Computed values

formula & system & functional & remark & result \\
\hline
polar orthorhombic (space group No. 29) ZrO$_{2}$ co-substituted with Al (6.25% of cation sites) and Ce (3.12% of cation sites) plus compensating O-site vacancies (1.56% of O sites) & stress-free, one quasi-random Zr29Al2CeO63 cell, single domain, axis 1 the long one and 3 along the polarization as counted from fluorite & DFT-HSE06 & not checked against measurements & piezoelectric charge constant d33 -1.9 pm/V; piezoelectric charge constant d31 -3.7 pm/V; piezoelectric charge constant d32 -2.3 pm/V; piezoelectric charge constant d15 -3.7 pm/V; piezoelectric charge constant d24 9.9 pm/V; d$_{33,f}$ with in-plane substrate clamping, along c -3.55 pm/V \\
polar Pca2₁ Hf$_{0.5}$Zr$_{0.5}$O$_{2}$ containing Sr on 3.12% of cation sites together with compensating O-site vacancies on 1.56% of O sites & stress-free, one quasi-random Zr16Hf15SrO63 cell, single domain, axis 1 the long one and 3 along the polarization as counted from fluorite & DFT (LDA) & not checked against measurements & piezoelectric charge constant d33 -3.1 pm/V; piezoelectric charge constant d31 -0.4 pm/V; piezoelectric charge constant d32 -3.0 pm/V; piezoelectric charge constant d15 -1.7 pm/V; piezoelectric charge constant d24 7.7 pm/V; d$_{33,f}$ with in-plane substrate clamping, along c -4.33 pm/V \\
wurtzite-type GaN with zinc substituted on 25% and tungsten on 8.33% of the cation sites & stress-free, one quasi-random Ga32Zn12W4N48 cell, single domain & r²SCAN+rVV10 & this method missed its lab check; the gap is narrow, which makes responses unsure & piezoelectric charge constant d33 3.2 pm/V; piezoelectric charge constant d31 -1.5 pm/V; piezoelectric charge constant d15 -3.1 pm/V; d$_{33,f}$ with in-plane substrate clamping, along c 2.34 pm/V \\
gallium-doped wurtzite Al$_{0.67}$Sc$_{0.33}$N (16.7% of cation sites) & stress-free, one quasi-random Al24Sc16Ga8N48 cell, single domain & DFT-PBEsol & the same calculation in r2SCAN+rVV10 missed its lab check & piezoelectric charge constant d33 23.5 pm/V; piezoelectric charge constant d31 -8.6 pm/V; piezoelectric charge constant d15 -2.9 pm/V; d$_{33,f}$ with in-plane substrate clamping, along c 12.31 pm/V \\
wurtzite-type Al$_{0.67}$Sc$_{0.33}$N with zinc substituted on 8.33% and silicon on 8.33% of the cation sites & stress-free, one quasi-random Al24Sc16Si4Zn4N48 cell, single domain & r²SCAN+rVV10 & this method missed its lab check & piezoelectric charge constant d33 22.6 pm/V; piezoelectric charge constant d31 -8.2 pm/V; piezoelectric charge constant d15 -3.0 pm/V; d$_{33,f}$ with in-plane substrate clamping, along c 12.11 pm/V \\
polar orthorhombic (Pca21) HfO2 with Y on 6.25% of the cation sites, Ti on 3.12% of the cation sites and compensating vacancies on 1.56% of the O sites & stress-free, one quasi-random Hf29Y2TiO63 cell, single domain, axis 1 the long one and 3 along the polarization as counted from fluorite & r²SCAN+rVV10 & not checked against measurements & piezoelectric charge constant d33 -1.7 pm/V; piezoelectric charge constant d31 -2.5 pm/V; piezoelectric charge constant d32 -1.8 pm/V; piezoelectric charge constant d15 -1.9 pm/V; piezoelectric charge constant d24 7.6 pm/V; d$_{33,f}$ with in-plane substrate clamping, along c -3.02 pm/V \\
polar orthorhombic ZrO$_{2}$ (space group Pca2_1) with 6.25% of the cations replaced by Nb and 3.12% of the anions replaced by N & stress-free, one quasi-random Zr30Nb2O62N2 cell, single domain, axis 1 the long one and 3 along the polarization as counted from fluorite & DFT-HSE06 & not checked against measurements & piezoelectric charge constant d33 -1.4 pm/V; piezoelectric charge constant d31 -6.2 pm/V; piezoelectric charge constant d32 -3.0 pm/V; piezoelectric charge constant d15 -5.4 pm/V; piezoelectric charge constant d24 8.3 pm/V; d$_{33,f}$ with in-plane substrate clamping, along c -3.80 pm/V \\
polar Pca2₁ HfO$_{2}$ containing Cd on 6.25% of cation sites together with compensating O-site vacancies on 3.12% of O sites & stress-free, one quasi-random Hf30Cd2O62 cell, single domain, axis 1 the long one and 3 along the polarization as counted from fluorite & DFT-PBEsol & not checked against measurements & piezoelectric charge constant d33 -1.5 pm/V; piezoelectric charge constant d31 -1.8 pm/V; piezoelectric charge constant d32 -2.4 pm/V; piezoelectric charge constant d15 -1.7 pm/V; piezoelectric charge constant d24 6.8 pm/V; d$_{33,f}$ with in-plane substrate clamping, along c -2.94 pm/V \\
w-Al$_{0.75}$Sc$_{0.25}$N:(Mg,O) with Mg substituting 2.08% of cations and O substituting 2.08% of anions & stress-free, one quasi-random Al35Sc12MgN47O cell, single domain & DFT-r2SCAN & the same calculation in r2SCAN+rVV10 missed its lab check & piezoelectric charge constant d33 14.9 pm/V; piezoelectric charge constant d31 -5.6 pm/V; piezoelectric charge constant d15 -2.6 pm/V; d$_{33,f}$ with in-plane substrate clamping, along c 9.10 pm/V \\
neodymium-doped wurtzite AlN (16.7% of cation sites) & stress-free, one quasi-random Al40Nd8N48 cell, single domain & DFT-PBEsol & the same calculation in r2SCAN+rVV10 missed its lab check & piezoelectric charge constant d33 8.0 pm/V; piezoelectric charge constant d31 -3.7 pm/V; piezoelectric charge constant d15 -6.3 pm/V; d$_{33,f}$ with in-plane substrate clamping, along c 5.16 pm/V \\
iron-doped wurtzite GaN (8.33% of cation sites) & stress-free, one quasi-random Ga44Fe4N48 cell, single domain & DFT-HSE06 & the same calculation in r2SCAN+rVV10 missed its lab check & piezoelectric charge constant d33 2.7 pm/V; piezoelectric charge constant d31 -1.4 pm/V; piezoelectric charge constant d15 -2.8 pm/V; d$_{33,f}$ with in-plane substrate clamping, along c 1.98 pm/V \\
scandium-doped wurtzite AlN (29.2% of cation sites) & stress-free, one quasi-random Al34Sc14N48 cell, single domain & DFT-r2SCAN & - & piezoelectric charge constant d33 15.8 pm/V; piezoelectric charge constant d31 -5.9 pm/V; piezoelectric charge constant d15 -2.4 pm/V; d$_{33,f}$ with in-plane substrate clamping, along c 9.43 pm/V \\
hexagonal wurtzite ZnO containing magnesium on 25% of cation sites, arranged as whole columns along [0001] & stress-free, Zn36Mg12O48 cell, single domain & r²SCAN+rVV10 & this method missed its lab check & piezoelectric charge constant d33 14.0 pm/V; piezoelectric charge constant d31 -6.6 pm/V; piezoelectric charge constant d15 -12.3 pm/V; d$_{33,f}$ with in-plane substrate clamping, along c 6.79 pm/V \\
wurtzite AlN with Be on 8.33% of the cation sites and Si on 8.33% of the cation sites & stress-free, one quasi-random Al40Be4Si4N48 cell, single domain & DFT-HSE06 & the same calculation in r2SCAN+rVV10 missed its lab check & piezoelectric charge constant d33 5.0 pm/V; piezoelectric charge constant d31 -2.0 pm/V; piezoelectric charge constant d15 -2.1 pm/V; d$_{33,f}$ with in-plane substrate clamping, along c 3.85 pm/V \\
wurtzite Al0.67Sc0.33N with Zn on 4.17% of the cation sites and Ti on 4.17% of the cation sites & stress-free, one quasi-random Al28Sc16Ti2Zn2N48 cell, single domain & DFT-HSE06 & the same calculation in r2SCAN+rVV10 missed its lab check & piezoelectric charge constant d33 27.0 pm/V; piezoelectric charge constant d31 -9.5 pm/V; piezoelectric charge constant d15 -2.1 pm/V; d$_{33,f}$ with in-plane substrate clamping, along c 13.84 pm/V \\
polar orthorhombic (Pca21) ZrO2 with Sn on 3.12% of the cation sites and uncompensated vacancies on 3.12% of the O sites & stress-free, one quasi-random Zr31SnO62 cell, single domain, axis 1 the long one and 3 along the polarization as counted from fluorite & DFT-HSE06 & not checked against measurements & piezoelectric charge constant d33 -1.9 pm/V; piezoelectric charge constant d31 -5.0 pm/V; piezoelectric charge constant d32 -3.4 pm/V; piezoelectric charge constant d15 -6.0 pm/V; piezoelectric charge constant d24 7.7 pm/V; d$_{33,f}$ with in-plane substrate clamping, along c -4.27 pm/V \\